Calculated properties

* CsBaBr3 [Pnma, No. 62]: r2SCAN+U ΔSCF, scaled to measurement estimated lowest Eu²⁺ 4f→5d absorption energy 3.06 eV
* Mg5Cu3Sb5 [Imm2], (010) surface: DFT-r2SCAN γ_surf 0.71 J/m²